Computed values

With PBEsol, we obtain for a two-dimensional (2D) nanosheet of W$_2$Mo$_3$S$_2$Se$_8$ an ionization energy of 5.36 eV.
With r²SCAN, we obtain for the neutral Vac$_{\mathrm{W}}$ defect (site 1 of 5) in W$_5$MoIr$_5$Cu in Pm (24-atom cell) a density of states within about 0.4 eV of the Fermi level of 0.702 states/eV per atom.
With BEEF-vdW, we obtain for MgRuGa$_2$ in P2$_1$/c (remark: doubtful: it includes the strain energy of another functional's geometry) a formation energy of -0.31 eV per atom.
With r²SCAN, we obtain for the (010) face of GaAl$_4$P$_4$As in Cm (7.8 Å film) an ionization energy of 5.86 eV.